DFT results

We ran DFT-r2SCAN on a defect pair of B substituting for Si and Mg substituting for Si in 4H-carborundum (P63mc, no. 186) (4H polytype, charge 0, C1 symmetry, local vibrational mode: the 3rd highest of 3, mostly of atoms other than the defect's B, in a phonon gap) (remark: its lab check passed, but had no case like this; the ground state's spin is unsure) and found that its Δω_harm (¹¹B→¹⁰B at defect B) is 2.5 cm^-1 and its ¹²C→¹³C isotope shift of the harmonic frequency for one C atom 1.67 Å from the defect's B is -9.1 cm^-1.
When heavily Zn-doped InAlP2 (P-4m2) with 3.12% substitution on the In sublattice (3.4×10²⁰ cm⁻³) (ordered alloy supercell, periodic charge-neutral doping, pristine r2SCAN lattice constants, SOC not included) is calculated with TASK on r2SCAN geometries (remark: not checked against measurements), the ΔE_VBM (doped minus undoped, host cores aligned) is 0.053 eV, the valence-band-edge spectral weight after doping is 95 %, the projection of the VBM state onto Zn is 1.9 %, the ΔE_C on doping (host-core aligned) is 0.035 eV, the spectral weight retained by the conduction band edge is 100 % and the zinc character of the conduction band edge is 0.5 %.
When the reaction C2H5* + H* → C2H6(g) (recombinative desorption) at two bonded surface atoms (In-C2H5 and P-H) on otherwise clean InP(111)A-2×2 (1.80 nm² slab cell) is calculated with HSE06-D3(BJ)//r2SCAN+rVV10 (remark: not checked against measurements), the net reaction energy to the desorbed, separated products is -0.23 eV, the surface reaction energy excluding product desorption is -0.52 eV and the desorption energy of the volatile product is 0.28 eV.
We ran DFT-r2SCAN on an O atom (bonded to 4 In; to 3 In without the defect; 2.72 Å from the defect) at an O vacancy (charge 0; the missing O was bonded to 3 In; nearest metals In at 1.9 Å, In at 2.0 Å, In at 2.3 Å, In at 2.5 Å and In at 3.4 Å) in In2O3 (amorphous) (remark: not checked against measurements; a learned potential made the glass; it may ionize in a larger cell; includes a lasting rearrangement of the glass; with the core hole its sign may differ) and found that its O 1s binding energy shift in the initial-state approximation, relative to the O mean in the pristine film is -0.26 eV and its initial-state O 1s core-level binding energy shift relative to the same atom in the defect-free structure is -0.47 eV.
When an ordered monolayer of the carboxylic acid C7H5F9O2 (R-COOH → RCOO* + ½ H2, R = 1H,1H,2H,2H-perfluorohexyl) on pristine (110) face of NiAl (2.89 molecules/nm², 1 per cell) is calculated with BEEF-vdW on rev-vdW-DF2 geometries (remark: this kind of calculation missed its lab check; such changes were mostly too negative), the coating-induced work function change is 0.17 eV.
When the reactant complex of the gas-phase oxidative addition Rh(C2H4)(acac) + H2S → RhH(C2H4)(acac)(SH) (singlet; acac: acetylacetonate) is calculated with PW6B95-D3(BJ)//ωB97X-D3(BJ) (remark: not checked against measurements), the ΔH(298 K) relative to separated reactants is -122.1 kJ/mol.
We ran DFT-HSE06 on a dangling bond of N3≡Si• type near the GaN(1-100)/Si3N4 interface (4.5 Å into the amorphous Si3N4 from interface 1, total charge 0, reaction: Si• + H2 → Si-H + H) (remark: one path at one site in one model; not checked against measurements) and found that its reaction energy for infinitely separated reactants and products is 0.70 eV.
We ran DFT-HSE06 on near-interface Si_Hf in an a-HfO2/a-InGaZn4O7 stack (5.4 Å into the amorphous HfO2 from interface 1, at a site bonded to 7 O, Fermi level at the VBM of amorphous InGaZn4O7, against Si and hcp Hf) (remark: one site in one model; not converged with the cell's size; a hybrid's energy for a metal is a doubtful reference; not checked against measurements) and found that its defect formation energy in charge state 0 is 2.99 eV.
We ran ωB97X-D3(BJ) on the gas-phase protolysis NiCp2 + CH3C(O)OH → Ni(CH3C(O)O)Cp + CpH and found that its entropy change from separated reactants to the triplet-path TS at 298 K and 1 bar is -142.9 J/(mol K) and its zero-point energy contribution to the activation enthalpy relative to the separated reactants on the triplet pathway is -12.5 kJ/mol.
When the gas-phase ligand exchange WH2Cp2 + AlI3 → WHCp2I + AlHI2 is calculated with r2SCAN-D4//ωB97X-D3(BJ) (remark: not checked against measurements; the saddle lies below the separated products), the enthalpy barrier at 298 K with respect to the free reactants on the singlet potential energy surface is 33.6 kJ/mol.
We ran DFT-r2SCAN on the (10-11) surface of LiNbO3 (R3c) (LiNbO3-type structure, 16.9 Å slab, relaxed in the 1×1 cell, a corrugated cut whose sides interlock by 0.60 Å, with O outermost on both sides, on one of the slab's two faces, for the O atom 2.22 Å below the outermost atom) (remark: may depend on the slab's thickness; the slab may have begun to change phase, so it may depend on the thickness) and found that its outward displacement from the ideal bulk position is 0.03 Å, its in-plane shift Δr_∥ from the bulk lattice site is 0.23 Å, its net Bader charge is -1.24 e and its nearest O–Nb separation is 1.947 Å.
When cleavage fracture on a (100) plane decorated with Cd_Mo substitutional defects in cubic molybdenum (Im-3m, no. 229) (cadmium sheet concentration 2.52/nm², equivalent to 1 in every 4 primitive planar cells, neutral supercell, split at an interlayer distance of 1.58 Å) is calculated with RPBE on rescaled r2SCAN geometries (remark: not checked against measurements; may be of another magnetic state), the relaxed cleavage energy (sum over both faces) is 4.73 J/m2.
We ran HSE06 on r2SCAN geometries on an In atom (bonded to 6 O; to 5 O without the defect; 3.85 Å from the defect) at interstitial H (charge -1; as a hydroxyl; nearest metals Zn at 2.4 Å, Zn at 2.4 Å, Zn at 2.4 Å, Zn at 2.4 Å and In at 2.5 Å) in amorphous In-Zn-O with In:Zn = 1:2 (remark: such values missed their lab check, which had only other elements; a learned potential made the glass; it may ionize in a larger cell; metals trap two of the electrons, and in HSE06 such forms are almost never as stable as charge +1) and found that its nuclear quadrupole interaction constant C_Q(¹¹⁵In) is -177 MHz.
We ran PBEsol on HSE06 geometries on Ag substituting for Hf in hafnium zirconate (Pc, no. 7) (polar orthorhombic phase, alternating Hf/Zr (001) layers, charge state 0, S = 1/2, approximately C1 symmetry) and found that its N↑ − N↓ summed over all Ag atoms is 0.08 electrons, its N↑ − N↓ summed over all Hf atoms is 0.00 electrons, its N↑ − N↓ summed over all O atoms is 0.94 electrons and its N↑ − N↓ summed over all Zr atoms is -0.01 electrons.
When an O atom (in ClHInO; bonded to H and In, and to Ga of the surface; donating an H bond to O) of the adsorbed product of the step O-InCl2* + H2O → O-InCl(OH)* + HCl (earlier: InCl3 monomer binds at O-H and loses Cl as HCl) on amorphous InGaZnO4 with a surface OH density of 6.9 nm⁻² (adsorbed at an areal density of 0.86/nm²) is calculated with r2SCAN ΔSCF on r2SCAN+rVV10 geometries (remark: not checked against measurements; one small patch, and a learned potential made the glass; the surface is metastable, as it has a lower form; the product may have lower forms), the O 1s XPS peak shift in binding energy, referenced to O with 2 bonded H neighbours in H2O vapour is -4.08 eV, the initial-state contribution to the oxygen 1s chemical shift from oxygen with 2 bonded hydrogen neighbours in H2O vapour is -0.60 eV and the O 1s final-state shift (screening part only) vs. O bonded to 2 H in H2O(g) is -3.48 eV.
When H2O2* → OOH* + H*, Rh(111), 2.5 Me-amd nm⁻² precoverage (1.57 nm² cell, Me-amd: N,N'-dimethylacetamidinate) is calculated with harmonic transition-state theory on optB88-vdW//rev-vdW-DF2 (remark: the same calculation in rev-vdW-DF2 missed its lab check on clean surfaces' barriers; any barrier to entering the layer is left out; may be too fast, as any rise to the separated fragments isn't counted; a reactant or product has no intact minimum), the log10 of the reactive sticking coefficient at 300 °C, neglecting site blocking by the layer is 0.0.